Simulation summary

formula & system & theory & remark & result \\
\hline
F on O's site in amorphous InGaZnO4 of low density (4.75 g/cm³) & mean over sites & HISS & a learned potential made the glass; not checked against measurements; a lower hop is often missed; one hop doesn't show how mobile it is & lowest single-hop migration barrier of F, charge +1 1.76 eV \\
vacant O site in amorphous In–Hf oxide (In:Hf = 5:1) & averaged over 4 O sites, each coordinated by 4 In & hybrid DFT (HSE06) & a learned potential made the glass; not checked against measurements & lowest single-hop migration barrier of the vacancy in charge state +2 0.38 eV \\